Calculations on K2SnSi3O9·H2O in P212121, No. 19 with r2SCAN yield a shear elastic modulus of 39 GPa and a tensile modulus of 94 GPa. With PBEsol, we obtain for Ca2Y3N4 in R-3m, No. 166 a shear elastic modulus of 33 GPa and a tensile modulus of 87 GPa. With r2SCAN+U, we obtain for K2FeO4 (potassium ferrate) in Pnma, No. 62 a shear elastic modulus of 15 GPa and a tensile modulus of 40 GPa. With r2SCAN+U, we obtain for CuNb2O6 (copper niobate) in P222, No. 16 a shear elastic modulus of 73 GPa and a tensile modulus of 191 GPa. With r2SCAN, we obtain for Hf2TiPt3Zn3 in Cmcm a shear elastic modulus of 57 GPa and a tensile modulus of 155 GPa. Calculations on Ta9W in Cmmm, No. 65 with r2SCAN yield a shear elastic modulus of 66 GPa and a tensile modulus of 180 GPa. With r2SCAN, we obtain for GeRe2O6 in P-31m, No. 162 a shear elastic modulus of 171 GPa and a tensile modulus of 431 GPa. Calculations on TiPdSn in P-4m2, No. 115 with PBEsol yield a shear elastic modulus of 49 GPa and a tensile modulus of 130 GPa. Calculations on Ag2SiO3 in Pca21 with r2SCAN+rVV10 yield a shear elastic modulus of 12 GPa and a tensile modulus of 36 GPa. With r2SCAN, we obtain for NaScS2 in R-3m a shear elastic modulus of 39 GPa and a tensile modulus of 95 GPa. Calculations on InGa3N4 in Pmn21 with r2SCAN yield a shear elastic modulus of 95 GPa and a tensile modulus of 242 GPa. With r2SCAN, we obtain for KHfTe2 in R-3m, No. 166 a shear elastic modulus of 23 GPa and a tensile modulus of 58 GPa.